Computed values

Compound	Case	Method	Remark	C_Q(¹⁷O) [MHz]
a-InGaZnO4 at a low density of 5.24 g/cm³	O atom (bonded to 4 In; 3.98 Å from the defect) at an O vacancy holding one H (charge -1; as H on metal; the missing O was bonded to 2 In and 2 Zn; nearest metals In at 1.7 Å, Zn at 1.8 Å, In at 2.1 Å, Zn at 2.3 Å and Ga at 3.4 Å)	HSE06 on r²SCAN geometries	such values missed their lab check; a learned potential made the glass; it may ionize in a larger cell; metals trap two of the electrons, and in HSE06 such forms are almost never as stable as charge +1	-2.46